## Al1 F6 Ni1 (C2/m), lattice fixed to that of PtAlF6
hybrid DFT (HSE06) results
magnetic moment: 0.12 μB per atom

## Co1 Fe1 Rh1 Si1 (F-43m)
PBEsol+DMFT results
largest lasting moment of a d shell in the paramagnet: 2.692 μB
largest instantaneous moment of a d shell: 2.855 μB

## Au1 Cs1 Se2 Zn1 (Cmme), [001], [100] shear strain component = +2.25%
AM05 results
energy relative to the unstrained cell: 0.596 meV/atom
shear stress: 0.293 GPa

## Ta2TiMo9 (Immm)
hybrid DFT (HSE06) results
density of states within about 0.4 eV of the Fermi level: 0.476 states/eV per atom
highest zone-centre vibration of the computed cell: 304.1 cm⁻¹
energy of mixing from TaMo3 and TiMo3 in the Fm-3m structure: -4.503 meV/atom

## Na1 P1 Sr1 (R-3m)
DFT (PBEsol) results
lowest optical phonon at the zone centre (negative if imaginary): 79.85 cm⁻¹
mean lattice thermal conductivity at 300 K: 2.522 W/(m K)
lattice thermal conductivity across the c axis at 300 K: 2.768 W/(m K)
lattice thermal conductivity along the c axis at 300 K: 2.031 W/(m K)
mean lattice thermal conductivity at 300 K with a single isotope of each element: 2.525 W/(m K)

## Ba2 Ca1 Zn1 (Cmm2)
DFT (r2SCAN) results
lattice constant a: 5.645 Å
lattice constant b: 5.650 Å
lattice constant c: 10.82 Å
density: 3.657 g/cm³
mean distance to the nearest neighbour: 3.486 Å
mean distance from Ca to its 4 nearest neighbours: 3.211 Å

## Cu1 Ni1 Ru1 (P4mm)
DFT (PBEsol) results
transverse speed of sound in a polycrystal: 2.894 km/s
elastic Debye temperature: 424.6 K

## Cd3ZnSe3Te (Pm), -1.6% biaxial strain in the (010) plane
hybrid DFT (HSE06) results
volume: 28.5 Å³ per atom

## MgY2Sc (P4/mmm)
DFT (PBEsol) results
remark: doubtful: it relaxed to a cell whose proportions differ from the given one's by over 8%
density of states within about 0.2 eV of the Fermi level: 1.560 states/eV per atom
mean Fermi velocity: 1.870 10⁵ m/s
shear modulus (Hill average): 18.27 GPa
Young's modulus (Hill average): 48.07 GPa
elastic constant C11: 68.41 GPa
elastic constant C12: 24.21 GPa

## ordered Zn0.5Mg0.5Se0.25Te0.75 (R3m), +2% axial strain in the [11-20] direction
DFT (r2SCAN) results
energy relative to the unstrained cell: 1.947 meV/atom
uniaxial stress, positive in tension: 1.053 GPa

## Al2 N3 Sc1 (P3m1), at p = 16 GPa
HSE12 results
calculated smallest direct gap: 4.700 eV

## ordered HgSe0.125Te0.875 (P3m1)
Stillinger-Weber (force field) results
elastic constant C44: 13.35 GPa
Poisson's ratio (Hill average): 0.346
longitudinal speed of sound in a polycrystal: 2.789 km/s
transverse speed of sound in a polycrystal: 1.352 km/s
elastic Debye temperature: 141.1 K

## Ag2 Pb1 Te4 Zn1 (I-42m), at p = 3 GPa
DFT (PBEsol) results
density of states within about 0.2 eV of the Fermi level: 0.307 states/eV per atom

## Al2 Cu1 Ni1 (P-6m2)
r2SCAN+rVV10 results
calculated band gap: 0.00 eV

## Ca1 Cu2 Ge1 Te4 (I-42m), -0.8% equibiaxial strain in (100)
DFT (r2SCAN) results
volume: 30.2 Å³ per atom

## Cr1 Mo1 W1 (Fmm2)
hybrid DFT (HSE06) results
calculated band gap: 0.00 eV

## InGaSSe (C2/m)
DFT (r2SCAN) results
calculated smallest direct gap: 1.847 eV

## Mg3 O8 V2 (Cmce), +1% equibiaxial strain in (100)
DFT (r2SCAN) results
static dielectric constant: 9.2
experimental value: unstrained Mg3 O8 V2 (Cmce): static permittivity = 9.4 (ceramic, microwave frequency)

## Au2 Mo3 Ti3 (R32)
DFT (r2SCAN) results
remark: doubtful
resistivity from phonons at 300 K (in the basal plane): 230.8 μΩ cm
resistivity from phonons at 300 K (along c): 204.9 μΩ cm
electron-phonon coupling constant λ: 1.796
electrons' mean free path at 300 K: 0.946 nm

## Ge2 Ni1 Pd2 Ru1 (P-4m2)
vdW-DF-cx results
formation energy: -0.26 eV per atom

## WMoIrNi (Pmmm)
DFT (PBEsol) results
volume: 13.8 Å³ per atom

## Cu4 K1 Nb2 S8 Tl1 (Pm)
DFT (r2SCAN) results
remark: without LO-TO splitting
highest zone-center phonon: 445 cm⁻¹

## cubic HgF2
hybrid DFT (HSE06) results
calculated band gap: 2.89 eV

## Al1 Cu1 Ni1 (Imma)
DFT (PBEsol) results
remark: without LO-TO splitting
highest zone-center phonon: 422 cm⁻¹

## N3 Ta2 Ti1 (Cm)
DFT (PBEsol) results
bulk modulus: 330 GPa

## NiAs-type NbS
DFT (PBEsol) results
formation energy: -1.11 eV per atom

## NbAg5 (P4/mmm)
MACE-MPA-0 (machine-learned potential) results
volume: 17.9 Å³ per atom

## ordered PbGe0.6Si0.4 (R3m)
hybrid DFT (HSE06) results
formation energy: 0.30 eV per atom

## Zr4RhCu (Cmmm)
DFT-LDA results
formation energy: -0.36 eV per atom

## ordered Mg0.5Cd0.25Zn0.25Se (Cm), +1.6% equibiaxial strain in (001)
DFT (PBEsol) results
calculated smallest direct gap: 1.453 eV

## pyrochlore Sc2Si2O7 (Fd-3m), -1% equibiaxial strain in (111)
rigid-ion Morse (force field) results
energy relative to the unstrained cell: 0.499 meV/atom
mean in-plane stress, positive in tension: -0.738 GPa

## Al2 As3 B2 P1 (Cm)
r2SCAN+D3(BJ) results
formation energy: -0.17 eV per atom